Simulation summary

crystal & symmetry & system & functional & remark & result \\
\hline
SrAgVO$_{4}$ & No. 11 & - & DSH & - & calculated largest energy gap near the Fermi level 5.468 eV; calculated HOMO-LUMO gap 5.468 eV \\
Y3AlS & R-3m & - & vdW-DF2 & - & D(E) averaged from about 0.4 eV below to about 0.4 eV above E$_{F}$ 0.703 states/eV per atom \\
Hf$_{3}$GaN$_{2}$ & No. 194 & point defect $\mathrm{S_{N}}$, 1/16 substitution & HSE06 hybrid DFT & - & substitution energy E$_{sub}$ 2.23 eV \\
Nb7Rh6 & R-3m & (10-11) surface, 13.3 Å film & HSE06 hybrid DFT & - & calculated energy band gap 0.00 eV \\
(100) PbB$_{2}$Se$_{4}$ surface & No. 97 & film thickness 7.4 Å & HSE06 hybrid DFT & - & calculated E$_{g}$^dir 2.409 eV \\
NiAs-type TiSe & - & point defect $\mathrm{Mo_{Ti}}$, 1/18 substitution & HSE06 hybrid DFT & - & substitution energy E$_{sub}$ 2.26 eV \\
HgZn$_{2}$S$_{3}$ & No. 25 & - & DFT-LDA & - & calculated largest energy gap near the Fermi level 0.889 eV; calculated HOMO-LUMO gap 0.889 eV \\
(010) In$_{3}$AsS$_{3}$ surface & No. 8 & film thickness 10.1 Å & DFT-LDA & - & valence band maximum below the vacuum level 5.78 eV \\
MoBiF$_{6}$ & No. 148 & - & HISS & - & electron band mass 0.81 m_0 \\
NbGaF$_{6}$ & No. 225 & - & HSE12 & - & calculated energy band gap 4.42 eV \\
BaAl$_{2}$Ti$_{2}$O$_{8}$ & No. 147 & - & DD-RSH-CAM & - & calculated largest energy gap near the Fermi level 8.719 eV; calculated HOMO-LUMO gap 8.719 eV \\
Pd5Zn4Al & P4/mmm & (110) surface, 6.6 Å film & r2SCAN+SOC & doubtful: it includes the strain energy of another functional's geometry & surface energy per unit area 1.32 J/m² \\
(110) Zn$_{2}$PAt surface & No. 122 & film thickness 4.2 Å & PET-MAD-S 1.6 (machine-learned potential) & - & surface energy per unit area 0.37 J/m² \\
Sc$_{2}$PtSn & - & slab model of the (110) surface, ca. 9 Å thick, in the ordered crystal's own setting, outermost Sc sites occupied by Zr & DFT (PBEsol) & - & calculated energy band gap 0.00 eV \\
CeRuAsO & P4/nmm & (100) surface, 6.1 Å film & DFT (PBEsol) & - & average nearest-neighbour interatomic distance 2.308 angstrom; extent of the slab's atomic coordinates along the surface normal 4.224 angstrom; shortest nearest-neighbor distance 2.208 angstrom \\
LaYSc$_{2}$Zn$_{2}$In$_{2}$ & No. 115 & - & HISS & - & average volume per atom 24.1 Å³/atom \\